aqueous [Ni(HO2)(H2O)5]⁺ ion, octahedral, triplet, ligand bound by 1 O, protonated at O; ligand, in any protonation state: peroxide
functional: ωB97M-V/SMD//B3LYP-D4 with 12 explicit outer waters
total intrinsic atomic orbital charge on the outer waters: 0.28 e